{"formula": "CuAl2 (θ phase) (211) twin boundary with Mo on Cu sites", "case": "Cu substitutional site, 2.8 Å off the boundary plane, 1 solute/0.74 nm²", "xc": "r2SCAN", "remark": "not checked against measurements", "solute binding energy relative to a substitutional site in bulk CuAl2, negative if bound [eV]": -0.35}